At the HSE06 ΔSCF on r2SCAN geometries level, an O atom (neighbours Ga at 1.84 Å (which has 5 O), Zn at 1.87 Å (4 O), Ga at 1.87 Å (5 O); 2.74 Å from the defect) at an O vacancy holding one H (charge +1; as H on metal; the missing O was bonded to 3 Ga; nearest metals Ga at 1.8 Å, Ga at 2.0 Å, Ga at 2.0 Å, Zn at 3.2 Å and Ga at 3.4 Å) in amorphous ternary oxide containing gallium and zinc in a mole ratio of 5 to 1 (remark: not checked against measurements; a learned potential made the glass; includes a lasting rearrangement of the glass; without the cell's charged background, about 0.2 eV higher per unit of positive charge) shows a XPS chemical shift ΔEb of the O 1s level relative to its mean in the defect-free film of -0.82 eV. According to rev-vdW-DF2, subsurface interstitial H under the Ru/Si-terminated CsCl-type RuSi(110) surface (hydrogen overlayer of 9.6 atoms/nm² (7 per cell), most loosely bound atom at its most stable interstitial site 2.15–4.3 Å deep, others left adsorbed) has a maximum displacement d_max of any host atom in response to all H in the supercell of 0.28 Å and a total strain energy of the substrate in the simulation cell, arising from all its H atoms of 0.65 eV. At the optB88-vdW//rev-vdW-DF2 level, the reaction Cu(acac)2* → Cu(acac)* + acac* on Al-terminated θ-CuAl2(001) precovered with 21.9 Cu per nm² (1.83 nm² cell, acac: acetylacetonate) (remark: the same calculation in rev-vdW-DF2 missed its lab check on clean surfaces' barriers; the barrier may be far too high, as the path may not begin at the reactant's lowest pose; the surface itself rearranges; counts from the reactant's rearranged layer; the layer is metastable) shows a transition-state energy relative to the gas-phase reactant of -3.32 eV. At the LDA level, polar orthorhombic (Pca21) ZrO2 with Pb on 3.12% of the cation sites and compensating vacancies on 1.56% of the O sites (stress-free, one quasi-random Zr31PbO63 cell) (remark: not checked against measurements) shows an a-axis lattice parameter of 5.228 Å, a b-axis length of 5.012 Å and a lattice parameter c of 5.048 Å. According to ωB97M-V//ωB97X-D3(BJ), gaseous Co(OMe)2 (name: dimethoxocobalt) (remark: not checked against measurements) has an ionisation energy (vertical) of 8.96 eV, an adiabatic ionisation potential (AIP) of 8.69 eV, a vertical electron affinity (VEA) of 0.84 eV, an adiabatic electron affinity of 1.22 eV and a vertical photodetachment energy of the anion of 1.64 eV. According to TASK on r2SCAN geometries, Nb-doped InGaZnO4 (R3m, 11.1% of Ga sites substituted, 1.4×10²¹ cm⁻³) (Ga/Zn layer-ordered crystal, periodic neutral dopants on Cs sites, pristine r2SCAN cell, no SOC) (remark: the same calculation in HSE06 missed its lab check; another form is close in energy, and other methods may prefer it) has an optical band gap widening of the undoped host with the same number of electrons in the rigid-band model of 1.265 eV, a rigid-band conductivity effective mass of the pure host at the same free-electron density of 0.476 m_e and an unscreened plasma energy of the undoped host in the rigid-band approximation at the same electron concentration of 1.99 eV. According to ωB97X-D3(BJ), gaseous POI⁺ (doublet, cation of: iodooxophosphorus) has a d(P–O) of 1.436 Å, a d(P–I) of 2.744 Å and an I–P–O interatomic angle of 101 °. According to PBEsol, P segregated to the coincidence interface between Mo(110) and Si-terminated 3C-SiC(111) (areal solute density 1/0.84 nm⁻², commensurate 6:5 surface cells, θ = 19.5°, ε(SiC) = 2.3%, 0.2%) (remark: the same calculation in r2SCAN missed its lab check; an idealized interface, with no sites tried inside the SiC) has a Rice-Wang change in cleavage work per impurity atom (negative when embrittling), impurity left on the Mo side of the cleaved interface of -1.17 eV.